Relaxed structures from a DFT study of interstitial H in amorphous In-Hf oxide (In:Hf = 5:1)

They can include metastable forms and reference structures, such as a clean host or a free molecule. Learned potentials proposed many of the starting structures, and made any amorphous part.

A periodic cell (HHf10In50O95, charge -1), relaxed in r2SCAN:
156
Lattice="12.5907 0 0 0 12.5907 0 0 0 12.5907" pbc="T T T"
In 9.556 3.754 0.024
In 2.282 9.584 0.054
In 8.373 7.59 0.156
In 6.852 1.578 0.46
O 6.328 7.118 0.508
In 11.237 10.065 0.509
O 9.327 5.761 0.563
O 1.955 7.589 0.635
O 6.499 12.098 0.673
In 10.429 0.698 0.758
O 2.078 2.033 0.88
O 4.907 2.307 0.939
Hf 0.994 0.292 1.088
O 1.074 5.1 1.17
In 3.037 5.941 1.259
In 8.045 10.88 1.307
Hf 0.116 7.108 1.387
In 5.797 4.221 1.452
In 4.833 11.08 1.65
O 12.571 11.226 1.788
O 12.007 1.421 2.01
In 12.249 3.674 2.035
O 11.474 8.603 1.987
O 3.111 9.935 1.969
O 9.97 3.471 2.156
O 8.418 7.507 2.349
O 6.401 9.733 2.293
O 9.179 0.645 2.426
O 3.665 4.216 2.372
O 7.027 2.379 2.508
In 3.311 2.08 2.596
In 6.16 7.542 2.567
O 9.607 10.465 2.595
In 9.482 5.582 2.661
O 11.581 5.866 2.717
O 4.078 6.957 2.827
O 4.427 0.159 2.886
O 6.357 5.425 3.089
O 1.756 0.451 3.243
O 1.153 7.581 3.211
In 12.495 10.006 3.472
Hf 8.806 2.416 3.555
In 3.012 8.605 3.623
In 9.628 8.615 3.606
O 0.725 3.108 3.74
O 7.301 12.01 3.951
In 12.384 1.023 4.069
In 6.026 1.088 4.08
In 4.153 5.023 4.165
In 9.416 11.877 4.231
O 8.844 4.403 4.315
O 4.407 2.687 4.379
In 3.119 11.809 4.433
O 1.689 10.122 4.534
O 4.466 10.134 4.522
In 6.6 10.163 4.51
In 12.385 6.835 4.612
O 6.303 7.97 4.625
O 10.232 1.407 4.696
O 11.396 8.713 4.714
O 11.649 11.603 4.704
O 9.189 6.868 5.021
In 7.221 5.955 5.094
O 8.605 9.684 5.098
O 7.569 2.064 5.208
O 11.776 4.942 5.333
O 2.361 5.02 5.295
O 4.77 0.264 5.658
Hf 0.786 3.771 5.657
O 3.211 7.933 5.659
O 5.252 5.582 5.756
O 12.565 1.806 6.029
In 9.849 5.036 6.206
In 4.091 2.166 6.378
O 0.653 7.42 6.416
In 5.184 8.432 6.403
O 9.483 11.755 6.457
O 2.477 11.897 6.515
In 1.929 9.456 6.554
In 9.149 8.287 6.717
In 11.411 10.786 6.738
In 10.506 1.261 6.798
O 6.322 10.584 6.789
O 2.157 2.653 6.918
O 7.713 4.788 6.901
In 2.642 6.346 7.001
O 7.186 7.548 7.118
In 7.661 2.676 7.234
H 10.641 9.23 7.219
O 10.118 3.283 7.398
In 1.282 0.725 7.515
O 0.742 4.899 7.534
O 10.472 6.583 7.5
Hf 4.601 11.758 7.465
O 5.538 2.992 7.599
O 3.798 9.822 7.59
In 5.591 5.146 7.733
O 0.458 10.054 7.822
Hf 7.892 11.549 7.779
O 11.832 0.004 7.86
O 4.537 7.171 7.933
O 8.725 0.968 7.963
O 6.309 0.251 8.092
O 3.769 0.995 8.189
Hf 12.426 6.707 8.167
O 3.469 4.893 8.429
O 8.526 9.566 8.587
O 1.747 7.489 8.73
In 1.824 3.648 8.845
O 0.274 2.273 9.17
In 7.165 7.828 9.152
In 11.007 3.476 9.295
In 3.604 8.54 9.317
O 7.354 2.838 9.413
Hf 5.272 1.72 9.478
O 11.587 7.966 9.528
O 6.125 5.858 9.634
O 4.649 11.586 9.618
O 1.373 12.425 9.56
O 12.05 5.248 9.783
O 5.757 9.117 9.922
In 0.294 9.541 9.906
O 8.097 11.695 9.903
O 10.498 1.567 10.043
Hf 12.025 0.294 10.062
O 11.254 11.019 10.096
In 8.465 1.211 10.173
O 4.875 3.449 10.401
O 2.375 9.899 10.414
In 4.096 5.438 10.466
O 9.574 4.458 10.566
In 7.442 4.603 10.577
O 8.36 6.912 10.628
In 9.355 10.137 10.583
Hf 2.956 11.958 10.639
In 10.478 6.661 10.768
O 3.681 1.203 10.853
O 2.176 4.19 10.885
O 6.441 0.884 10.987
In 6.241 11.287 11.044
O 3.831 7.397 11.081
In 0.377 4.795 11.717
In 5.442 8.479 11.888
O 10.021 8.652 11.912
O 0.288 9.466 12.029
O 12.252 0.389 12.103
In 3.501 2.875 12.071
O 7.47 9.693 12.056
O 11.921 6.52 12.237
O 4.542 10.364 12.21
O 8.902 1.699 12.292
O 7.259 3.817 12.532
O 2.29 11.833 12.545
O 11.66 3.44 12.566
O 4.32 4.955 12.556
O 9.715 11.419 12.559

A periodic cell (HHf10In50O95, charge -1), relaxed in HSE06:
156
Lattice="12.5907 0 0 0 12.5907 0 0 0 12.5907" pbc="T T T"
O 7.236 3.774 0.015
In 2.324 9.616 0.037
O 9.756 11.43 0.017
In 8.402 7.604 0.137
In 6.849 1.538 0.502
O 9.345 5.781 0.532
O 6.368 7.151 0.512
In 11.327 10.106 0.455
O 1.989 7.62 0.637
O 6.525 12.062 0.72
In 10.426 0.713 0.776
O 2.109 2.054 0.894
O 4.904 2.293 0.95
Hf 1 0.333 1.053
O 1.093 5.073 1.134
In 3.033 5.941 1.285
In 8.085 10.838 1.301
Hf 0.17 7.087 1.413
In 5.779 4.196 1.492
In 4.868 11.031 1.69
O 12.545 11.326 1.784
O 11.706 8.698 1.929
O 12.015 1.468 1.987
In 12.225 3.702 2.015
O 3.1 9.951 1.979
O 9.932 3.476 2.124
O 6.44 9.713 2.325
O 3.689 4.216 2.399
O 8.463 7.504 2.35
O 9.202 0.649 2.46
O 7.007 2.337 2.537
In 3.35 2.051 2.592
In 9.476 5.575 2.62
In 6.189 7.532 2.572
O 11.558 5.874 2.704
O 9.592 10.432 2.659
O 4.114 6.952 2.821
O 4.437 0.13 2.892
O 6.411 5.426 3.065
O 1.759 0.48 3.249
O 1.268 7.335 3.216
In 12.442 10.089 3.455
Hf 8.801 2.427 3.556
In 2.999 8.573 3.602
In 9.555 8.605 3.694
O 0.632 3.16 3.765
In 12.373 1.062 4.043
O 7.3 11.998 4.007
In 6.024 1.063 4.102
In 4.11 5.02 4.196
In 9.407 11.899 4.234
O 8.869 4.42 4.305
O 4.377 2.662 4.394
In 3.101 11.776 4.396
O 1.656 10.064 4.494
O 4.452 10.12 4.493
In 6.586 10.154 4.536
In 12.401 6.832 4.597
O 6.303 7.952 4.635
O 11.399 8.676 4.609
O 10.231 1.439 4.704
O 11.645 11.638 4.709
In 7.22 5.907 5.071
O 9.142 6.868 5.085
O 7.557 2.071 5.201
O 8.563 9.662 5.171
O 2.371 4.973 5.366
O 11.777 4.987 5.389
O 4.765 0.254 5.659
Hf 0.754 3.769 5.691
O 5.264 5.555 5.745
O 3.203 7.902 5.654
O 12.57 1.798 6.013
In 9.835 5.054 6.227
In 4.063 2.147 6.385
O 0.625 7.437 6.41
In 5.175 8.368 6.399
O 9.492 11.76 6.434
In 1.929 9.425 6.526
O 2.478 11.868 6.46
In 11.398 10.818 6.746
In 10.498 1.29 6.794
In 9.112 8.283 6.771
O 6.327 10.592 6.787
O 7.695 4.753 6.887
O 2.127 2.612 6.964
In 2.632 6.324 7.039
H 10.691 9.212 7.102
In 7.628 2.643 7.216
O 7.152 7.548 7.167
O 10.123 3.3 7.398
Hf 4.619 11.737 7.44
In 1.274 0.664 7.452
O 10.447 6.605 7.526
O 5.507 2.983 7.595
O 0.749 4.914 7.582
O 3.814 9.796 7.566
In 5.597 5.141 7.733
O 11.825 0.041 7.844
O 0.487 10.116 7.776
Hf 7.906 11.542 7.765
O 8.723 0.954 7.933
O 4.52 7.128 7.931
O 6.308 0.233 8.096
O 3.775 0.947 8.165
Hf 12.406 6.726 8.154
O 3.473 4.845 8.464
O 8.564 9.586 8.564
O 1.763 7.497 8.691
In 1.794 3.617 8.865
In 7.182 7.809 9.184
O 0.185 2.348 9.256
In 10.894 3.507 9.338
In 3.609 8.533 9.3
O 7.3 2.691 9.368
Hf 5.273 1.659 9.466
O 11.655 8.031 9.51
O 1.353 12.472 9.508
O 6.175 5.833 9.646
O 4.665 11.635 9.652
O 11.923 5.292 9.806
In 0.324 9.637 9.849
O 5.768 9.1 9.932
O 8.083 11.671 9.904
Hf 12.008 0.363 10.05
O 10.439 1.565 10.034
O 11.239 11.069 10.071
In 8.445 1.152 10.194
O 2.431 9.947 10.361
O 5.015 3.456 10.466
In 4.095 5.414 10.461
In 7.227 4.359 10.603
O 9.371 4.365 10.551
O 8.476 7.09 10.613
In 9.37 10.137 10.577
Hf 2.933 12.014 10.593
O 3.621 1.293 10.781
In 10.534 6.777 10.781
O 2.173 4.192 10.883
O 6.413 0.845 11.028
O 3.848 7.373 11.04
In 6.237 11.255 11.072
In 0.364 4.81 11.693
In 5.439 8.436 11.875
O 0.369 9.631 11.938
O 10.073 8.716 11.952
O 12.259 0.444 12.083
In 3.516 2.892 12.084
O 7.508 9.709 12.054
O 11.986 6.57 12.225
O 8.884 1.679 12.309
O 4.571 10.297 12.264
O 2.32 11.882 12.507
O 11.626 3.5 12.551
In 9.517 3.769 12.582
O 4.305 4.955 12.571
